Calculated properties

r²SCAN predicts that HfTiZn (space group P4/nmm) has a magnitude of e²qQ/h at the Ti site of 5.37 MHz, a highest pure quadrupole resonance frequency of titanium of 1.15 MHz, an electric field gradient Vzz at Zn of -2.14 ×10²¹ V/m², a (Vxx − Vyy)/Vzz at the Zn site of 0.00, a magnitude of e²qQ/h at the Zn site of 6.30 MHz and a highest pure quadrupole resonance frequency of zinc of 1.89 MHz. r²SCAN predicts that ScTaAl2 (space group P4/mmm) has a magnitude of e²qQ/h at the Ta site of 1132 MHz, a highest pure quadrupole resonance frequency of tantalum of 243 MHz, an electric field gradient Vzz at Al of -2.70 ×10²¹ V/m², a (Vxx − Vyy)/Vzz at the Al site of 0.00, a magnitude of e²qQ/h at the Al site of 9.57 MHz and a highest pure quadrupole resonance frequency of aluminum of 2.87 MHz. r²SCAN gives La3IrIn3Sn2 (space group P-62m) a magnitude of e²qQ/h at the In site of 275 MHz, a highest pure quadrupole resonance frequency of indium of 45.8 MHz, an electric field gradient Vzz at Sn of -21.3 ×10²¹ V/m² and a (Vxx − Vyy)/Vzz at the Sn site of 0.00. r²SCAN predicts that Ba2SrAl2Sn2 (space group Immm) has a magnitude of e²qQ/h at the Sr site of 10.2 MHz, a highest pure quadrupole resonance frequency of strontium of 1.58 MHz, an electric field gradient Vzz at Al of -1.87 ×10²¹ V/m², a (Vxx − Vyy)/Vzz at the Al site of 0.32, a magnitude of e²qQ/h at the Al site of 6.64 MHz and a highest pure quadrupole resonance frequency of aluminum of 1.95 MHz. r2SCAN+rVV10 gives CsScIn2Br6 (space group P2_1/c) a magnitude of e²qQ/h at the Sc site of 4.04 MHz, a highest pure quadrupole resonance frequency of scandium of 0.827 MHz, an electric field gradient Vzz at In of 2.75 ×10²¹ V/m², a (Vxx − Vyy)/Vzz at the In site of 0.13, a magnitude of e²qQ/h at the In site of 51.3 MHz and a highest pure quadrupole resonance frequency of indium of 8.53 MHz. r²SCAN predicts that NbNiRhGa (space group I-4m2) has a magnitude of e²qQ/h at the Ga site of 20.6 MHz and a highest pure quadrupole resonance frequency of gallium of 10.3 MHz. r²SCAN gives GaTiV3Se8 (space group R3m) a magnitude of e²qQ/h at the Ti site of 4.87 MHz, a highest pure quadrupole resonance frequency of titanium of 1.04 MHz, an electric field gradient Vzz at V of 3.09 ×10²¹ V/m², a (Vxx − Vyy)/Vzz at the V site of 0.24, a magnitude of e²qQ/h at the V site of 3.88 MHz and a highest pure quadrupole resonance frequency of vanadium of 0.827 MHz. r²SCAN predicts that NbIrZn2 (space group Pmmn) has a magnitude of e²qQ/h at the Zn site of 18.4 MHz and a highest pure quadrupole resonance frequency of zinc of 5.16 MHz.